First-principles data

Calculations on a surface Ge atom (bonded to 3 Ge, and to Mo of the adsorbate; 0.5 Å below the adsorbate-free surface's top heavy atom; one of 2 alike) beside reacted Mo(CO)6 (split into C5MoO5 (on Ge) and CO (on Ge)) on bare (100)-oriented germanium surface with asymmetric dimers in a primitive (2×2) pattern (at a coverage of 0.78/nm²) with r2SCAN on r2SCAN+rVV10 geometries (remark: other products may be lower) yield a Bader charge of Ge (ground state) of -0.05 e, a Bader charge of Ge (with the core hole, counting its charge) of -0.36 e and a range of the initial-state Ge 3d5/2 shifts over the like atoms (highest less lowest) of 0.14 eV.
Calculations on W on Ge's site in rutile GeO2 (space group P42/mnm) (charge +2, atom: Ge with 6 O at 1.84 to 1.95 Å, 3.0 Å from the defect) with r2SCAN yield a Bader charge of Ge (ground state) of 2.59 e and a change in the Bader charge of Ge (from the perfect crystal) of 0.01 e.